Simulation summary

Compound & System & Theory & Remark & ¹H Fermi contact hyperfine coupling [MHz] & ¹H A-tensor principal value (smallest by absolute value) [MHz] & Middle eigenvalue of the ¹H hyperfine matrix (ordered by magnitude) [MHz] & Principal hyperfine parameter A_ii of ¹H (largest in magnitude) [MHz] \\
\hline
amorphous InGaZnO₄ generated with a cooling rate of 3 K/ps & H atom (neighbours Zn at 1.57 Å (which has 3 O), Zn at 1.80 Å (3 O); nearest O at 2.19 and 2.84 Å) at an O vacancy holding one H (charge 0; as H on metal; the missing O was bonded to 2 In and 1 Zn; nearest metals In at 1.9 Å, In at 2.1 Å, Zn at 2.1 Å, Ga at 3.3 Å and Zn at 3.4 Å) & HSE06 on r2SCAN geometries & not checked against measurements; a learned potential made the glass; it may ionize in a larger cell; this form is never the stable one in HSE06 & 69.3 & 64.6 & 65.2 & 78.3 \\